First-principles data

1. hexagonal Co (P6₃/mmc, hexagonal), sheared along [21̄1̄0] on (0001), cell otherwise free to relax: PBEsol (remark: not checked against measurements; approximate; only a few wavevectors were tested) ideal strength (true stress, limited by elastic instability) 9.45 GPa, γ_eng at first instability 10.6 %